| Crystal | Space group | Functional | Debye temperature (elastic) [K] |
|---|---|---|---|
| TaAuCu | P-6m2 | DFT-PBEsol | 303.6 |
| MgTaAu2 | P4/mmm | DFT-PBEsol | 245.2 |
| ordered Cd0.4Hg0.2Zn0.4S | R3m | DFT-PBEsol | 237.8 |
| Cs4Sn4BrCl11 | Pm | PET-OMAD-S+D3(BJ) (machine-learned potential) | 166.2 |
| NaK2AgO2 | I4/mmm | DFT-PBEsol | 286.9 |
| ordered Cs0.5Rb1.5AuBi | Pm | DFT-PBEsol | 90.26 |
| WMnAl | I4mm | DFT-PBEsol | 465.8 |
| Ti2Bi5O12 | C2/m | DFT-PBEsol | 326.3 |
| CsYSeTe | R3m | DFT-PBEsol | 200.3 |
| CsSrP | P4/nmm | DFT (LDA) | 159.7 |
| HfCoZn | Cmcm | hybrid DFT (HSE06) | 352.2 |
| Zr2GaN | R-3m | DFT-PBEsol | 451.0 |